First-principles data

Hf2Nb2Se3STe4 in P1, triclinic by vdW-DF3-opt1 (remark: doubtful: it includes the strain energy of another functional's geometry) → energy of mixing ΔE_mix (reference states: HfNbSe2Te2 and HfNbS2Te2, both in space group Cm) 3.993 meV/atom
HfNbSeSTe2 in P1 by r2SCAN+rVV10 (remark: doubtful: it includes the strain energy of another functional's geometry) → energy of mixing ΔE_mix (reference states: HfNbSe2Te2 and HfNbS2Te2, both in space group Cm) 1.606 meV/atom
Hf2Nb2SeS3Te4 in P1, triclinic by HSE06+D3(BJ) (remark: doubtful: it includes the strain energy of another functional's geometry) → energy of mixing ΔE_mix (reference states: HfNbSe2Te2 and HfNbS2Te2, both in space group Cm) 6.117 meV/atom